| Formula | Space group | Case | Theory | Remark | Result | lab value |
|---|---|---|---|---|---|---|
| CaCu$_2$In | #166 | - | LDA | - | volume 19 Å³/atom | - |
| Pb$_2$CdZnSe$_4$ | #47 | - | PBEsol | - | volume 25 Å³/atom | - |
| Hf2Ge2TiO10 | R3m | - | MS1 | doubtful: it includes the strain energy of another functional's geometry | energy of formation -2.4 eV/atom | - |
| Cd2HgMg2S4Se | C2 | C2 order with 56% unlike pairs | r2SCAN | - | calculated band gap 0.6 eV | - |
| Be$_2$Zn$_2$TeS$_3$ | #8 | - | PBEsol | doubtful | mean electron mass 0.40 m_e | - |
| AuGaTe$_2$ | #122 | - | PBEsol | without LO-TO splitting | top optical phonon 202 cm-1 | - |
| Ni$_3$In | #194 | (0001)-plane biaxial strain: +4.5%, cell clamped out of plane | r2SCAN | - | net moment 0.2 μB/atom | - |
| wadsleyite (Mg$_2$SiO$_4$) | #74 | - | HSE06 | - | calculated band gap 6.6 eV | Mg2SiO4 (forsterite, Pnma): band gap 8.4 eV (single crystal) |
| Ni$_2$Cu$_2$In$_5$Bi | #156 | - | HSE06 | - | density of states within about 0.2 eV of the Fermi level 0.273 states/eV per atom | - |
| Mg$_4$RhHg$_2$Ag | #166 | - | r2SCAN | - | volume 18 Å³/atom | - |
| Zr5Ni3 | P4/mmm | - | PBEsol | - | density of states within about 0.2 eV of the Fermi level 1.053 states/eV per atom | - |
| Ir2GeSi | P4/nmm | - | r2SCAN | - | volume 15 Å³/atom | - |